Task: estimate the r2SCAN result for the 10 non-hydroxyl O atoms (those within 4 Å of the defect) at interstitial H (charge +1; as a hydroxyl; nearest metals Zn at 2.5 Å, Zn at 2.6 Å, In at 2.7 Å, In at 3.0 Å and Zn at 3.3 Å) in amorphous In-Ga-Zn-O (In:Ga:Zn = 5:1:6) (remark: not checked against measurements; a learned potential made the glass; without the cell's charged background, about 0.2 eV higher per unit of positive charge).
Answer: average initial-state O 1s BE shift vs. the same atoms in the defect-free cell 0.01 eV

Task: estimate the r2SCAN result for the 13 O atoms (those within 4 Å of the defect) at an O vacancy holding one H (charge +1; as H on metal; the missing O was bonded to 3 In and 1 Zn; nearest metals In at 2.1 Å, In at 2.3 Å, Zn at 2.3 Å, In at 2.4 Å and Zn at 3.2 Å) in amorphous In-Ga-Zn oxide (In:Ga:Zn = 4:2:3) (remark: not checked against measurements; a learned potential made the glass; without the cell's charged background, about 0.2 eV higher per unit of positive charge).
Answer: average initial-state O 1s BE shift vs. the same atoms in the defect-free cell 0.18 eV

Task: estimate the r2SCAN result for the 13 non-hydroxyl O atoms (those within 4 Å of the defect) at interstitial H (charge +1; as a hydroxyl; nearest metals Zn at 2.4 Å, Ga at 2.5 Å, In at 2.6 Å, In at 2.7 Å and In at 2.7 Å) in amorphous In-Ga-Zn-O (In:Ga:Zn = 2:1:1) (remark: not checked against measurements; a learned potential made the glass; without the cell's charged background, about 0.2 eV higher per unit of positive charge).
Answer: average initial-state O 1s BE shift vs. the same atoms in the defect-free cell 0.07 eV

Q: What does r2SCAN give for the 11 non-hydroxyl O atoms (those within 4 Å of the defect) at interstitial H (charge -1; as a hydroxyl; nearest metals Zn at 2.5 Å, In at 2.6 Å, Ga at 2.6 Å, Zn at 2.6 Å and Zn at 2.7 Å) in amorphous In-Ga-Zn-O (In:Ga:Zn = 2:1:2) (remark: not checked against measurements; a learned potential made the glass; it may ionize in a larger cell; metals trap two of the electrons, and in HSE06 such forms are almost never as stable as charge +1; without the cell's charged background, about 0.2 eV higher per unit of positive charge)?
A: The average initial-state O 1s BE shift vs. the same atoms in the defect-free cell is 0.02 eV.